{"compound": "WNi2Cu(1 1 0) slab", "space_group": "P4/mmm, #123", "system": "5.6 Å film", "method": "PBEsol", "calculated band gap [eV]": 0.00}
{"compound": "PtCu2Al", "space_group": "I-4m2, #119", "system": "point defect Cu_Al⁰, 32-atom cell, from the pure elements", "method": "PBEsol", "formation energy [eV]": 1.18}
{"compound": "MgZn4Se4Te", "space_group": "Cm", "system": "(010) surface, 8.2 Å film", "method": "HSE06", "surface energy [J/m²]": 0.34}
{"compound": "RuAl12(0 0 1) slab", "space_group": "Im-3, #204", "system": "11.2 Å film", "method": "HSE06", "work function [eV]": 4.00}